First-principles data

free-standing ZrO2 slab (parent phase: polar orthorhombic Pca21, orientation: (001), cation layers: 6), P along [001], 1×2 supercell, 2 each of OH⁻ on the (+) polar surface and H⁺ on the (−) polar surface, Zr-site doping with 2 Gd plus 1 O vacancy per 53 Å² supercell, Gd in cation layer 1 counted from the (−) surface | LDA on r2SCAN+rVV10 geometries (remark: not checked against measurements; includes a lasting rearrangement of the host; sensitive to the arrangement of H) | change in vacuum-level offset upon doping (positive-polarization face minus negative-polarization face): -0.83 eV
substrate-free film of 7 cation layers cut parallel to (0001) from a wurtzite-type AlN crystal (P63mc), 2×2 cell, 3 OH⁻ on the positive face and 3 H⁺ on the negative face, 1 Y substituting Al per 33 Å² cell, dopants in the outermost cation layer of the positive face | r2SCAN+rVV10 (remark: not checked against measurements; includes a lasting rearrangement of the host; sensitive to the arrangement of H) | change in vacuum-level offset upon doping (positive-polarization face minus negative-polarization face): -0.14 eV